{"compound": "PbBe3S3Se", "space_group": "Pmm2", "method": "GGA-PBEsol", "formation enthalpy [eV/atom]": -0.7}
{"compound": "PdPtCoSi3", "space_group": "P4mm, tetragonal", "system": "under 5 GPa", "method": "DFT-LDA", "DOS within ~0.2 eV of EF [states/eV per atom]": 0.495}
{"compound": "BeHg4Te5", "space_group": "I-4", "system": "+0.8% biaxial strain in the (001) plane", "method": "r2SCAN meta-GGA", "strain energy per atom [meV atom⁻¹]": 0.583, "mean biaxial stress (tension positive) [GPa]": 0.373}
{"compound": "TaCaO3", "space_group": "I4/mcm, tetragonal", "method": "MS0", "DOS within ~0.4 eV of EF [states/eV per atom]": 0.289}
{"compound": "Zr3VSb2As2", "space_group": "P-6m2", "method": "SevenNet-0 (machine-learned potential)", "remark": "without LO-TO splitting", "highest optical phonon frequency at Γ [cm^-1]": 205}
{"compound": "Zn3Cd3S2Se4", "space_group": "Pm, monoclinic", "method": "r2SCAN meta-GGA", "formation enthalpy [eV/atom]": -0.8}
{"compound": "ordered LaSb0.8As0.2", "space_group": "Immm, orthorhombic", "method": "SevenNet-0 (machine-learned potential)", "bulk modulus K [GPa]": 51}
{"compound": "PbSnBeSe3", "space_group": "P21/m", "method": "GGA-PBEsol", "formation enthalpy [eV/atom]": -0.5}
{"compound": "C8H16N2O8S2", "space_group": "P-1", "system": "at 4 GPa", "method": "r2SCAN meta-GGA", "theoretical minimum direct band gap [eV]": 3.373}
{"compound": "Sn3S", "space_group": "Pmm2", "system": "+3% biaxial strain in the (001) plane, other dimensions held", "method": "r2SCAN meta-GGA", "avg. NN distance rNN [Å]": 2.853, "d_min(Sn–first shell) [Å]": 2.682, "longest Sn bond length in the first coordination shell [Å]": 3.147}
{"compound": "GeSb", "space_group": "Pmna, orthorhombic", "method": "GGA-PBEsol", "mean atomic volume [Å³ per atom]": 24}
{"compound": "Ga3Mn2", "space_group": "P-3m1, trigonal", "method": "GGA-PBEsol", "net magnetic moment μ [μB per atom]": 0.6}
{"compound": "TaCu5", "space_group": "P-62m", "system": "+1% uniaxial strain along [0001]", "method": "r2SCAN meta-GGA", "DOS within ~0.2 eV of EF [states/eV per atom]": 0.389, "strain energy per atom [meV atom⁻¹]": 0.784, "applied uniaxial stress (σ > 0 for tension) [GPa]": 2.439}
{"compound": "Nb4Ni", "space_group": "C2/m, monoclinic", "method": "r2SCAN meta-GGA", "DOS within ~0.2 eV of EF [states/eV per atom]": 0.920}
{"compound": "ludlamite H8Fe3P2O12", "method": "PBEsol+DMFT", "largest persistent d-electron local moment in the paramagnet [Bohr magnetons]": 3.879, "instantaneous d-shell moment (maximum over sites) [Bohr magnetons]": 3.894}
{"compound": "In2Au3", "space_group": "R-3m, rhombohedral", "method": "r2SCAN-L", "formation enthalpy [eV/atom]": -0.2}
{"compound": "Mn4V3Si", "space_group": "Pmmm, orthorhombic", "method": "DFT-LDA", "remark": "doubtful: it includes the strain energy of another functional's geometry", "formation enthalpy [eV/atom]": -0.1}
{"compound": "In2Au", "space_group": "Pnma, orthorhombic", "system": "-1% biaxial strain parallel to (001)", "method": "GGA-PBEsol", "DOS within ~0.4 eV of EF [states/eV per atom]": 0.381, "strain energy per atom [meV atom⁻¹]": 1.896, "mean biaxial stress (tension positive) [GPa]": -1.168}
{"compound": "Al6Ru2Ta", "space_group": "Fmmm, orthorhombic", "method": "PET-OMat-S (machine-learned potential)", "mean atomic volume [Å³ per atom]": 15}
{"compound": "PtCoMg4Ba2", "space_group": "Pm, monoclinic", "method": "HSE06 hybrid DFT", "DOS within ~0.4 eV of EF [states/eV per atom]": 0.471, "degree of spin polarisation around EF [%]": -0.34, "maximum site-projected spin moment [Bohr magnetons]": 1.935}
{"compound": "GaSeO", "space_group": "P1", "method": "r2SCAN meta-GGA", "theoretical VBM–CBM gap [eV]": 0.0}
{"compound": "WGe2", "space_group": "I4/mmm, tetragonal", "system": "+2.4% biaxial strain parallel to (110)", "method": "r2SCAN+SOC", "mean atomic volume [Å³ per atom]": 16}
{"compound": "Ga7N2P2As3", "space_group": "R3m", "system": "+2.4% shear strain between [0001] and [1-100]", "method": "r2SCAN meta-GGA", "strain energy per atom [meV atom⁻¹]": 1.594, "shear component of the stress tensor [GPa]": 1.156}
{"compound": "Zn2Cd3MgS6", "space_group": "Cm, monoclinic", "method": "r2SCAN meta-GGA", "mean atomic volume [Å³ per atom]": 23}
{"compound": "stannite-type SnCdCu2Te4", "method": "HSE06 hybrid DFT", "theoretical VBM–CBM gap [eV]": 0.7}
{"compound": "NbWMo2Rh2", "space_group": "Imm2", "method": "TM", "remark": "doubtful: it includes the strain energy of another functional's geometry", "formation enthalpy [eV/atom]": 0.1}
{"compound": "Co6WTa", "space_group": "I4mm, tetragonal", "method": "GAM", "mean atomic volume [Å³ per atom]": 12}
{"compound": "C9H7N3OTe", "space_group": "P-1, triclinic", "method": "DFT-LDA", "direction-averaged hole mass mh (harmonic mean) [m₀]": 2.072}
{"compound": "In3Al5As3Sb5", "space_group": "R3m", "system": "on the lattice of Ga3Al5As3Sb5", "method": "r2SCAN meta-GGA", "avg. NN distance rNN [Å]": 2.544, "average distance from the In site to its 4 nearest neighbors [Å]": 2.661}
{"compound": "CrFe2Ni5", "space_group": "I4/mmm", "system": "-3% biaxial strain in the (001) plane, other dimensions held", "method": "SevenNet-0 (machine-learned potential)", "strain energy per atom [meV atom⁻¹]": 19.50, "mean biaxial stress (tension positive) [GPa]": -9.873}
{"compound": "Ga2AgPSe2", "space_group": "I-4m2, tetragonal", "method": "r2SCAN meta-GGA", "mean atomic volume [Å³ per atom]": 23}
{"compound": "Au2Ca2STeF2", "space_group": "P4mm, tetragonal", "method": "HSE12s", "theoretical minimum direct band gap [eV]": 1.062}